Hg₂Zn₃S₄Se in I4̄m2 by PBEsol -> formation enthalpy -0.5 eV/atom
SrMg₃SnN₄ in Cm by PET-OMAD-S (machine-learned potential) -> formation enthalpy -0.7 eV/atom
SnAu₂F₈ in P1̄ by OFR2 (remark: doubtful: it includes the strain energy of another functional's geometry) -> formation enthalpy -1.5 eV/atom
InAl₃AsSb₃ in Cm by LDA (remark: doubtful: it includes the strain energy of another functional's geometry) -> formation enthalpy -0.2 eV/atom
gadolinium ditelluride in P4/nmm by HSE06 (remark: doubtful: it includes the strain energy of another functional's geometry) -> formation enthalpy -1.3 eV/atom
BaPtO3 in C2/m by LDA (remark: doubtful: it includes the strain energy of another functional's geometry) -> formation enthalpy -1.8 eV/atom
CsHgBrICl in P21/m by HSE06 -> formation enthalpy -1.2 eV/atom
Sc8Mg3ZnGa4 in Pm-3m by PET-OMat-S (machine-learned potential) -> formation enthalpy -0.4 eV/atom